{"compound": "product complex of the gas-phase protolysis Ir(CH2CHCHCH2)Cp + CH3OH → Ir(CH2CHCHCH2)(CH3O) + CpH", "system": "singlet state", "method": "ωB97X-D3(BJ)", "Ir-C bond length (bond that breaks during the reaction) [Å]": 2.19, "Mayer bond order of the Ir–C bond broken in the reaction": 1.16, "H-O bond length (bond that breaks during the reaction) [Å]": 4.84, "Mayer bond order of the H–O bond broken in the reaction": 0.00, "iridium–oxygen distance for the bond that the reaction forms [Å]": 1.94, "MBO(Ir–O) for the bond formed during the reaction": 0.80}